Calculated properties

Compound, System, Theory, Remark, Result
V_O + F near the interface of a-ZrO2 on a-Al2O3, "0.1 Å deep in a-Al2O3, measured from interface 1", HISS, one site in one model; a metastable level in HSE06; includes a wider rearrangement of the stack; involves a charge at which the stack's own anions bond to each other; the same calculation in HSE06 missed its lab check, defect level (+3/+2) above EV of a-ZrO2 1.38 eV
an O vacancy near the interface of amorphous ZrO2 on amorphous SiO2, "5.6 Å into the amorphous SiO2 from interface 2, at a site bonded to 2 Si", HSE06, one site in one model; a metastable level; includes a wider rearrangement of the stack; not converged with the cell's size; this method missed its lab check, "defect level (+2/+1) above EV of a-ZrO2 3.05 eV; Ec − E(+2/+1), amorphous ZrO2 2.01 eV; defect level (+2/+1) above EV of a-SiO2 3.56 eV; Ec − E(+2/+1), amorphous SiO2 3.91 eV"